Simulation summary

compound  case  functional  remark  core-level Hf 4f7/2 binding-energy shift (relative to the substrate's own line) [eV]
hydroxyl-covered monoclinic HfO₂(-111) with OH densities of 2.3 nm⁻² (terminal) and 2.3 nm⁻² (bridging)  surface Hf atom (bonded to 6 O, and to O of the adsorbate; 1.5 Å below the adsorbate-free surface's top heavy atom) beside intact adsorbed Hf(MeCp)2Me(OMe), adsorbate coverage of 0.76 per nm²  HSE06 ΔSCF on r²SCAN+rVV10 geometries  its lab check passed, but had no case like this; less sure for a transition metal in a compound  0.11